Computed values

When hexagonal AgCe3GeS7 in No. 173 is calculated with r²SCAN, the valence-band separation Ev1 − Ev2 within the VBM spin channel is 0.00 eV and the magnitude of the VBM offset between spin channels is 1.08 eV.

We ran r²SCAN on GdNi2B2C in I4/mmm and found that its ρ × λ (worst axis) is 13.9 ×10⁻¹⁶ Ω m² and its transport spin polarization is 21 %.

We ran r²SCAN on rhombohedral Al4IrRh2La in No. 166 and found that its wavelength of the dip in R(λ) is 610 nm and its reflectance at the local minimum of the reflection spectrum is 43 %.

We ran r²SCAN on Y3Ga3AlGe2 in P-62m and found that its mean atoms-in-molecules (AIM) basin volume for Y is 16.4 Å³, its mean atoms-in-molecules (AIM) basin volume for Ga is 21.9 Å³, its mean atoms-in-molecules (AIM) basin volume for Al is 14.6 Å³ and its mean atoms-in-molecules (AIM) basin volume for Ge is 26.5 Å³.

We ran r²SCAN on cubic LaRaLiTeO6 in No. 216 and found that its formation energy per atom is -2.42 eV per atom.

When Ca8Ag2Au in C2/m is calculated with r²SCAN, the plasma frequency is 2.83 eV, the rms Fermi velocity ⟨v_F²⟩^(1/2) is 3.90 ×10⁵ m/s, the product of resistivity and mean free path is 25.7 ×10⁻¹⁶ Ω m², the minimum unscreened plasma frequency is 2.60 eV, the largest principal plasma frequency is 3.16 eV and the product of bulk resistivity and mean free path (ρ0λ) along the optimal axis is 21.5 ×10⁻¹⁶ Ω m².

We ran r²SCAN+rVV10 on tetragonal PbRbBr2Cl in No. 140 and found that its atomic volume is 37.1 Å3/atom.

When triclinic Cu2NiV3P6O24 in No. 1 is calculated with r²SCAN+U, the n-type DOS effective mass is 4.4 m_0, the effective density of states in the conduction band at 300 K is 2.3e+20 cm^-3, the energy offset of the next same-spin conduction band is 0.32 eV, the spin splitting between the conduction band edges is 1.62 eV, the mh* is 50 m_0 and the mdh* is 12 m_0.

We ran r²SCAN on orthorhombic Al5ZnCu6 in No. 71 and found that its density of states at the Fermi energy is 0.21 per eV per atom.

When HfVF6 in C2/m is calculated with r²SCAN+U, the mean atoms-in-molecules (AIM) basin volume for Hf is 9.8 Å³, the mean atoms-in-molecules (AIM) basin volume for V is 10.5 Å³ and the mean atoms-in-molecules (AIM) basin volume for F is 16.5 Å³.

We ran r²SCAN+U shifted to the HSE06 gap on rhombohedral Ni5O8 in No. 166 and found that its long-wavelength refractive index is 2.72, its optical permittivity ε_opt is 7.39, its refractive index at 589 nm is 3.14, its long-wavelength Δn is 0.392, its birefringence at a wavelength of 589 nm is 0.542 and its lowest photon energy with direct absorption coefficient α_dir ≥ 1 μm⁻¹ is 2.30 eV.

We ran r²SCAN+rVV10 on rhombohedral BiLi2NaBr6 in No. 146 and found that its n-type DOS effective mass is 1.2 m_0, its effective density of states in the conduction band at 300 K is 3.3e+19 cm^-3, its splitting between the lowest and second-lowest conduction bands is 0.33 eV, its mh* is 2.1 m_0, its mdh* is 5.8 m_0 and its 300 K effective density of valence-band states NV is 3.5e+20 cm^-3.